Relaxed structures from a DFT study of B on Ga's site at the Ga core of the Lomer edge dislocation in GaAs (F-43m)

They can include metastable forms and reference structures, such as a clean host or a free molecule. Learned potentials proposed many of the starting structures, and made any amorphous part.

The defect in the dipole's cell (As280BGa279), relaxed in r2SCAN:
560
Lattice="19.9079 -20.1493 -2.0116 19.9108 20.1493 1.9971 0 0 16.0337" pbc="T T T"
Ga 11.825 -1.22 -0.092
Ga 19.95 -18.003 -0.007
As 22.043 -16.564 -0.008
As 18.073 -16.512 -0.007
Ga 24.431 -12.287 -0.011
Ga 20.437 -12.248 -0.007
Ga 16.544 -12.142 -0.006
Ga 12.63 -11.979 -0.004
As 26.51 -10.885 -0.01
As 18.528 -10.751 -0.005
As 22.453 -10.814 -0.01
As 10.615 -10.674 -0.002
As 14.637 -10.678 -0.004
Ga 8.648 -6.652 -0.015
Ga 12.602 -6.67 -0.01
Ga 16.471 -6.534 -0.023
Ga 20.362 -6.475 -0.008
Ga 24.374 -6.468 -0.01
Ga 28.468 -6.379 -0.011
Ga 32.585 -6.38 -0.012
As 10.635 -5.336 -0.02
As 6.744 -5.202 -0.018
As 14.474 -5.18 -0.039
As 18.349 -5.035 -0.008
As 22.313 -5.027 -0.009
As 26.354 -4.976 -0.01
As 34.698 -4.977 -0.012
As 30.526 -4.856 -0.011
Ga 9.394 -1.241 -0.02
Ga 5.562 -0.817 -0.003
Ga 15.676 -0.826 -0.008
Ga 1.547 -0.74 0
Ga 19.687 -0.742 -0.008
Ga 23.725 -0.698 -0.009
Ga 37.328 -0.698 -0.013
Ga 27.817 -0.621 -0.01
Ga 33.235 -0.621 -0.012
As 19.555 -19.405 1.997
Ga 18.29 -15.095 1.998
Ga 22.255 -15.14 1.998
As 20.325 -13.669 1.999
As 24.345 -13.738 1.995
As 16.475 -13.517 2
Ga 22.451 -9.368 1.995
Ga 26.498 -9.395 1.994
Ga 10.616 -9.324 1.997
Ga 14.625 -9.327 1.997
Ga 18.516 -9.346 1.992
As 8.615 -7.996 1.994
As 12.624 -8.008 1.997
As 16.563 -7.91 1.986
As 20.467 -7.899 1.996
As 24.461 -7.929 1.994
As 28.511 -7.878 1.994
Ga 10.624 -4.017 1.995
Ga 6.851 -3.856 1.998
Ga 14.374 -3.855 1.992
Ga 18.158 -3.623 1.997
Ga 22.128 -3.596 1.995
Ga 26.22 -3.52 1.994
Ga 34.833 -3.521 1.992
Ga 30.527 -3.362 1.993
As 8.797 -2.504 1.994
As 12.438 -2.491 1.952
As 5.124 -2.21 2.001
As 16.108 -2.215 1.998
As 20.047 -2.148 1.996
As 24.057 -2.118 1.995
As 36.995 -2.118 1.99
As 28.223 -2.024 1.994
As 32.83 -2.025 1.992
Ga 8.181 1.906 2
Ga 13.04 1.903 2
Ga 4.053 2.098 2.004
Ga 17.177 2.093 1.996
Ga 21.191 2.145 1.996
Ga 25.128 2.205 1.996
Ga 35.924 2.206 1.991
Ga 28.792 2.681 1.994
Ga 32.259 2.681 1.993
As 10.614 3.105 2.001
As 6.24 3.466 2.002
As 14.986 3.456 1.997
As 19.095 3.581 1.997
As 23.067 3.637 1.997
As 26.769 3.932 1.995
As 34.282 3.933 1.993
As 30.526 4.278 1.994
Ga 8.599 7.716 2.001
Ga 12.634 7.713 1.999
Ga 16.702 7.847 1.991
Ga 20.702 7.896 1.996
Ga 24.597 8.007 1.997
Ga 28.51 8.17 1.995
As 10.617 9.239 2
As 14.63 9.259 1.998
As 18.682 9.324 1.994
As 22.61 9.395 1.996
As 26.504 9.471 1.998
Ga 24.66 13.599 1.988
Ga 16.769 13.679 1.998
Ga 20.78 13.672 1.997
As 18.83 15.122 1.997
As 22.794 15.115 1.994
Ga 19.95 -18.004 4.002
As 22.043 -16.565 4.001
As 18.073 -16.512 4.001
Ga 24.43 -12.287 4.001
Ga 20.431 -12.241 4.002
Ga 16.542 -12.137 4.003
Ga 12.629 -11.972 4.004
As 26.509 -10.885 3.999
As 22.451 -10.813 4
As 10.615 -10.665 4.004
As 14.636 -10.671 4.003
As 18.521 -10.739 4.002
Ga 8.64 -6.662 4.005
Ga 12.598 -6.668 4.003
Ga 16.488 -6.554 4.002
Ga 20.365 -6.474 4
Ga 24.376 -6.469 3.999
Ga 28.468 -6.379 3.998
Ga 32.584 -6.38 3.997
As 10.622 -5.345 4.004
As 6.732 -5.215 4.005
As 14.495 -5.211 4.003
As 18.352 -5.036 4.001
As 22.316 -5.027 4
As 26.356 -4.976 3.998
As 34.696 -4.977 3.996
As 30.526 -4.856 3.997
Ga 9.401 -1.236 4.004
Ga 11.836 -1.24 4.004
Ga 5.554 -0.822 4.007
Ga 15.679 -0.824 4.002
Ga 1.542 -0.743 4.008
Ga 19.691 -0.743 4.001
Ga 23.727 -0.699 4
Ga 37.325 -0.699 3.995
Ga 27.818 -0.622 3.998
Ga 33.234 -0.622 3.996
As 7.751 0.529 4.006
As 13.482 0.526 4.003
As 3.678 0.695 4.008
As 17.554 0.693 4.001
As 21.585 0.744 4
As 25.622 0.816 4
As 35.431 0.817 3.995
As 29.282 1.342 3.998
As 31.77 1.343 3.997
Ga 10.615 4.631 4.005
Ga 6.402 4.908 4.007
Ga 14.827 4.902 4.003
Ga 18.884 5.003 4.002
Ga 22.851 5.054 4.002
Ga 26.68 5.306 4
Ga 34.372 5.307 3.997
Ga 30.526 5.578 3.998
As 8.58 6.212 4.005
As 12.65 6.209 4.004
As 16.792 6.402 4.003
As 20.813 6.475 4.002
As 24.666 6.632 4.002
As 28.516 6.838 4
As 32.535 6.839 3.999
Ga 10.618 10.744 4.005
Ga 14.644 10.75 4.003
Ga 18.685 10.771 4.002
Ga 22.618 10.794 3.998
Ga 26.525 10.829 3.996
As 16.68 12.216 4.003
As 20.67 12.244 4
As 24.571 12.227 3.994
As 12.632 12.271 4.004
Ga 22.986 16.526 4
Ga 19.016 16.553 4.002
As 21.097 18.002 4
As 19.558 -19.405 6.006
Ga 18.291 -15.095 6.005
Ga 22.258 -15.142 6.005
As 20.327 -13.671 6.004
As 24.349 -13.742 6.006
As 16.476 -13.518 6.006
Ga 22.451 -9.366 6.004
Ga 26.498 -9.394 6.003
Ga 10.616 -9.324 6.011
Ga 14.625 -9.326 6.008
Ga 18.516 -9.346 6.011
As 8.616 -7.996 6.017
As 12.624 -8.008 6.01
As 16.563 -7.91 6.018
As 20.466 -7.898 6.005
As 24.461 -7.929 6.003
As 28.511 -7.876 6.002
Ga 10.624 -4.018 6.014
Ga 6.851 -3.856 6.013
Ga 14.374 -3.855 6.014
Ga 18.158 -3.623 6.004
Ga 22.128 -3.596 6.004
Ga 26.22 -3.52 6.002
Ga 34.833 -3.521 6.001
Ga 30.527 -3.362 6.001
As 8.798 -2.504 6.014
As 5.124 -2.21 6.013
As 16.108 -2.216 6.006
As 20.047 -2.148 6.006
As 24.057 -2.118 6.004
As 36.995 -2.118 5.999
As 28.223 -2.025 6.003
As 32.83 -2.025 6.001
Ga 8.181 1.906 6.013
Ga 13.04 1.903 6.006
Ga 4.054 2.097 6.013
Ga 17.177 2.093 6.006
Ga 21.19 2.144 6.005
Ga 25.128 2.204 6.005
Ga 35.924 2.205 5.999
Ga 28.792 2.68 6.002
Ga 32.259 2.681 6.001
As 10.613 3.104 6.008
As 6.24 3.465 6.011
As 14.986 3.456 6.009
As 19.094 3.58 6.007
As 23.067 3.635 6.005
As 26.769 3.931 6.003
As 34.282 3.932 6.001
As 30.526 4.277 6.002
Ga 8.599 7.717 6.01
Ga 12.634 7.713 6.01
Ga 16.703 7.848 6.015
Ga 20.705 7.899 6.007
Ga 24.603 8.016 6.004
Ga 28.512 8.176 6.003
As 10.617 9.24 6.01
As 14.631 9.26 6.01
As 18.684 9.325 6.011
As 22.614 9.401 6.005
As 26.51 9.484 6.003
Ga 24.651 13.591 6.003
Ga 16.768 13.678 6.007
Ga 20.776 13.671 6.005
As 18.826 15.121 6.006
As 22.789 15.112 6.005
As 12.438 -2.491 6.056
Ga 19.956 -18.003 8.01
As 22.05 -16.568 8.01
As 18.077 -16.513 8.01
Ga 24.431 -12.285 8.008
Ga 20.437 -12.247 8.008
Ga 16.543 -12.141 8.01
Ga 12.63 -11.978 8.011
As 26.51 -10.885 8.007
As 18.528 -10.751 8.009
As 22.452 -10.812 8.008
As 10.615 -10.674 8.01
As 14.637 -10.678 8.009
Ga 8.648 -6.652 8.026
Ga 12.602 -6.669 8.016
Ga 16.471 -6.534 8.028
Ga 20.362 -6.475 8.009
Ga 24.374 -6.468 8.008
Ga 28.467 -6.378 8.007
Ga 32.585 -6.379 8.006
As 10.635 -5.336 8.029
As 6.745 -5.201 8.029
As 14.474 -5.18 8.045
As 18.349 -5.035 8.01
As 22.313 -5.027 8.009
As 26.354 -4.975 8.007
As 34.697 -4.976 8.005
As 30.526 -4.856 8.006
Ga 9.394 -1.241 8.028
Ga 5.563 -0.818 8.018
Ga 15.676 -0.827 8.011
Ga 1.547 -0.741 8.017
Ga 19.687 -0.743 8.01
Ga 23.725 -0.699 8.008
Ga 37.328 -0.698 8.003
Ga 27.817 -0.622 8.007
Ga 33.235 -0.621 8.005
As 7.755 0.535 8.022
As 13.483 0.529 8.013
As 3.683 0.695 8.018
As 17.55 0.692 8.012
As 21.582 0.744 8.01
As 25.62 0.816 8.009
As 35.432 0.817 8.003
As 29.282 1.342 8.006
As 31.77 1.343 8.005
Ga 10.616 4.633 8.011
Ga 6.406 4.902 8.02
Ga 14.808 4.869 8.033
Ga 18.878 5.001 8.013
Ga 22.849 5.053 8.009
Ga 26.679 5.306 8.006
Ga 34.372 5.306 8.004
Ga 30.526 5.578 8.005
As 8.581 6.211 8.014
As 12.648 6.207 8.015
As 16.776 6.385 8.023
As 20.809 6.472 8.011
As 24.664 6.631 8.005
As 28.515 6.837 8.005
As 32.535 6.838 8.003
Ga 10.617 10.746 8.013
Ga 14.643 10.752 8.013
Ga 18.689 10.777 8.012
Ga 22.62 10.795 8.011
Ga 26.525 10.83 8.011
As 16.68 12.218 8.012
As 20.673 12.248 8.011
As 24.572 12.228 8.013
As 12.632 12.272 8.013
Ga 22.986 16.526 8.01
Ga 19.016 16.553 8.011
As 21.097 18.002 8.01
Ga 11.825 -1.22 8.1
As 19.58 -19.407 10.014
Ga 18.292 -15.096 10.013
Ga 22.258 -15.141 10.013
As 20.328 -13.671 10.013
As 24.347 -13.739 10.012
As 16.476 -13.519 10.014
Ga 18.526 -9.357 10.012
Ga 22.452 -9.367 10.012
Ga 26.499 -9.394 10.011
Ga 10.615 -9.335 10.016
Ga 14.626 -9.335 10.015
As 8.607 -8.02 10.013
As 12.623 -8.02 10.015
As 16.573 -7.93 10.014
As 20.468 -7.899 10.013
As 24.462 -7.929 10.012
As 28.511 -7.876 10.011
Ga 10.62 -4.016 10.043
Ga 6.879 -3.838 10.04
Ga 18.151 -3.626 10.013
Ga 22.123 -3.595 10.013
Ga 26.218 -3.52 10.011
Ga 34.836 -3.52 10.01
Ga 30.527 -3.362 10.01
As 5.143 -2.204 10.027
As 16.101 -2.213 10.018
As 20.038 -2.148 10.015
As 24.053 -2.118 10.013
As 37 -2.117 10.008
As 28.221 -2.024 10.011
As 32.832 -2.024 10.009
Ga 8.206 1.905 10.036
Ga 4.066 2.099 10.023
Ga 17.16 2.089 10.019
Ga 21.182 2.145 10.014
Ga 25.124 2.205 10.012
Ga 35.926 2.206 10.007
Ga 28.792 2.681 10.01
Ga 32.259 2.681 10.009
As 10.608 3.106 10.014
As 14.947 3.407 10.047
As 6.252 3.457 10.026
As 19.083 3.575 10.017
As 23.062 3.635 10.013
As 26.768 3.931 10.011
As 34.283 3.932 10.008
As 30.525 4.278 10.009
Ga 8.6 7.717 10.018
Ga 12.631 7.714 10.018
Ga 16.705 7.854 10.017
Ga 20.702 7.897 10.014
Ga 24.597 8.008 10.01
Ga 28.511 8.17 10.01
As 10.616 9.242 10.018
As 14.629 9.26 10.017
As 18.685 9.329 10.016
As 22.61 9.396 10.012
As 26.504 9.472 10.008
Ga 24.661 13.6 10.019
Ga 16.77 13.68 10.017
Ga 20.781 13.674 10.016
As 18.83 15.122 10.016
As 22.795 15.116 10.016
Ga 14.337 -3.813 10.066
As 8.825 -2.47 10.064
Ga 12.988 1.83 10.053
As 12.389 -2.418 10.229
Ga 19.956 -18.003 12.018
As 22.051 -16.568 12.015
As 18.077 -16.513 12.017
Ga 24.431 -12.285 12.016
Ga 20.437 -12.248 12.017
Ga 16.545 -12.142 12.019
Ga 12.63 -11.98 12.02
As 26.51 -10.885 12.015
As 18.528 -10.75 12.019
As 22.452 -10.813 12.016
As 10.614 -10.675 12.021
As 14.637 -10.68 12.019
Ga 8.627 -6.69 12.022
Ga 12.597 -6.682 12.02
Ga 16.498 -6.566 12.019
Ga 20.364 -6.475 12.017
Ga 24.375 -6.469 12.016
Ga 28.468 -6.379 12.015
Ga 32.585 -6.379 12.014
As 10.607 -5.381 12.021
As 6.735 -5.224 12.022
As 14.501 -5.232 12.02
As 18.352 -5.036 12.018
As 22.315 -5.027 12.017
As 26.355 -4.975 12.015
As 34.697 -4.976 12.013
As 30.526 -4.856 12.014
B 11.938 -1.361 12.02
Ga 9.748 -1.239 12.023
Ga 5.652 -0.815 12.024
Ga 15.604 -0.833 12.019
Ga 1.578 -0.74 12.025
Ga 19.66 -0.745 12.018
Ga 23.714 -0.699 12.016
Ga 37.339 -0.698 12.012
Ga 27.814 -0.621 12.015
Ga 33.238 -0.621 12.013
As 13.251 0.293 12.02
As 7.931 0.471 12.024
As 3.741 0.685 12.025
As 17.499 0.68 12.018
As 21.562 0.741 12.017
As 25.613 0.815 12.017
As 35.439 0.816 12.011
As 29.281 1.342 12.014
As 31.77 1.343 12.013
Ga 10.613 4.63 12.022
Ga 6.403 4.907 12.023
Ga 14.82 4.891 12.02
Ga 18.879 5.003 12.018
Ga 22.848 5.053 12.017
Ga 26.678 5.305 12.015
Ga 34.372 5.305 12.013
Ga 30.525 5.577 12.014
As 8.58 6.212 12.022
As 12.648 6.208 12.021
As 16.785 6.397 12.02
As 20.809 6.473 12.018
As 24.664 6.63 12.015
As 28.515 6.836 12.014
As 32.535 6.837 12.012
Ga 10.617 10.746 12.022
Ga 14.643 10.752 12.021
Ga 18.688 10.777 12.02
Ga 22.615 10.79 12.016
Ga 26.515 10.815 12.013
As 16.68 12.218 12.02
As 20.672 12.248 12.018
As 24.567 12.22 12.016
As 12.631 12.272 12.021
Ga 23 16.53 12.02
Ga 19.023 16.555 12.02
As 21.108 18.004 12.02
As 12.388 -2.418 13.813
As 19.558 -19.404 14.022
Ga 18.292 -15.096 14.022
Ga 22.258 -15.143 14.02
As 20.328 -13.672 14.021
As 24.349 -13.742 14.018
As 16.476 -13.52 14.024
Ga 18.526 -9.357 14.025
Ga 22.452 -9.367 14.02
Ga 26.499 -9.395 14.019
Ga 10.615 -9.335 14.026
Ga 14.626 -9.335 14.023
As 8.607 -8.02 14.031
As 12.623 -8.02 14.026
As 16.573 -7.93 14.025
As 20.468 -7.899 14.022
As 24.462 -7.929 14.02
As 28.511 -7.877 14.019
Ga 10.619 -4.016 13.999
Ga 6.877 -3.839 14.005
Ga 14.336 -3.813 13.975
Ga 18.151 -3.625 14.023
Ga 22.123 -3.595 14.02
Ga 26.218 -3.519 14.019
Ga 34.836 -3.52 14.017
Ga 30.527 -3.362 14.018
As 8.824 -2.472 13.98
As 5.142 -2.204 14.021
As 16.101 -2.213 14.019
As 20.038 -2.147 14.021
As 24.053 -2.117 14.02
As 37 -2.117 14.016
As 28.221 -2.024 14.019
As 32.832 -2.024 14.017
Ga 12.989 1.83 13.987
Ga 8.206 1.905 14.011
Ga 4.066 2.098 14.027
Ga 17.16 2.089 14.016
Ga 21.182 2.144 14.02
Ga 25.124 2.205 14.021
Ga 35.926 2.206 14.015
Ga 28.792 2.681 14.019
Ga 32.259 2.681 14.018
As 10.609 3.106 14.029
As 14.947 3.408 13.993
As 6.253 3.456 14.021
As 19.083 3.575 14.02
As 23.062 3.635 14.021
As 26.767 3.931 14.019
As 34.283 3.931 14.017
As 30.525 4.277 14.018
Ga 8.599 7.717 14.026
Ga 12.631 7.714 14.024
Ga 16.705 7.854 14.023
Ga 20.702 7.897 14.022
Ga 24.597 8.008 14.02
Ga 28.51 8.17 14.019
As 10.616 9.242 14.026
As 14.629 9.26 14.024
As 18.684 9.329 14.023
As 22.61 9.395 14.021
As 26.504 9.472 14.02
Ga 24.648 13.589 14.02
Ga 16.769 13.679 14.024
Ga 20.779 13.673 14.023
As 18.829 15.122 14.023
As 22.792 15.115 14.022
As 7.755 0.535 16.025
As 13.483 0.529 16.026
As 3.682 0.696 16.032
As 17.55 0.693 16.024
As 21.583 0.745 16.025
As 25.62 0.817 16.025
As 35.432 0.817 16.02
As 29.282 1.343 16.023
As 31.77 1.344 16.022
Ga 10.616 4.633 16.032
Ga 6.406 4.901 16.027
Ga 14.808 4.869 16.007
Ga 18.878 5 16.023
Ga 22.848 5.052 16.025
Ga 26.678 5.304 16.024
Ga 34.372 5.305 16.021
Ga 30.525 5.577 16.023
As 8.581 6.211 16.03
As 12.648 6.206 16.026
As 16.776 6.385 16.017
As 20.808 6.471 16.025
As 24.663 6.63 16.025
As 28.515 6.836 16.024
As 32.535 6.837 16.022
Ga 10.617 10.746 16.03
Ga 14.643 10.752 16.028
Ga 18.688 10.776 16.027
Ga 22.615 10.79 16.026
Ga 26.515 10.815 16.027
As 16.68 12.217 16.028
As 20.672 12.247 16.026
As 24.567 12.219 16.024
As 12.632 12.272 16.029
Ga 22.999 16.53 16.024
Ga 19.023 16.555 16.026
As 21.108 18.004 16.025
